First-principles data

Calculations on an O atom (bonded to 2 In and 1 Zn; 3.76 Å from the defect) at an O vacancy holding two H (charge 0; as two H on metals; the missing O was bonded to 2 In, 1 Ga and 1 Zn; nearest metals In at 2.0 Å, Ga at 2.3 Å, In at 2.5 Å, Zn at 2.5 Å and Zn at 3.4 Å) in underdense amorphous InGaZnO4 of density 4.75 g/cm³ with DFT-r2SCAN (remark: such values missed their lab check; a learned potential made the glass) yield a nuclear quadrupole coupling constant C_Q of ¹⁷O of 4.91 MHz and an EFG asymmetry parameter η of 0.72.